DFT results

| Compound | Symmetry | Method | Remark | ΔE_f [eV per atom] |
|---|---|---|---|---|
| LiIrS2 | P-3m1, no. 164 | DFT-LDA | - | -0.91 |
| RuB (ruthenium monoboride) | P63/mmc, no. 194 | GGA-PBEsol | - | -0.18 |
| Rh4As4Se3S | Cm | HSE | - | -0.79 |
| ScZrRuRh | F-43m, no. 216 | RPA@r2SCAN | - | -0.83 |
| MgCa4O5 | I4/m, no. 87 | r²SCAN | - | -3.10 |
| LaCoBN | P4/nmm, no. 129 | MACE-MPA-0 (machine-learned potential) | - | -1.00 |
| Sr2ScO3H | I4mm, no. 107 | GGA-PBEsol | - | -2.65 |
| MgInZr8Cu2 | I4/mmm, no. 139 | r2SCAN-L | doubtful: it includes the strain energy of another functional's geometry | -0.14 |
| ordered Ga0.75Al0.25P0.5As0.5 | Fmm2, no. 42 | GGA-PBEsol | - | -0.39 |
| Cs3KAuCl3 | P4/mmm, no. 123 | MACE-MPA-0 (machine-learned potential) | - | -1.61 |
| MnRuCoAl | F-43m, no. 216 | GGA-PBEsol | - | -0.30 |
| Hf2Zr3In | P4/mmm, no. 123 | GGA-PBEsol | - | -0.11 |
| Ti2VMoN2 | Imm2, no. 44 | HSE | - | -0.99 |
| ordered SrCo3Al0.5Ga1.5 | P-6m2, no. 187 | vdW-DF | doubtful: it includes the strain energy of another functional's geometry | -0.14 |
| Nb2Ru6B | Fm-3m, no. 225 | HSE | - | -0.44 |
| KNbS3 | Amm2, no. 38 | RPA@r2SCAN | doubtful: it includes the strain energy of another functional's geometry | -1.18 |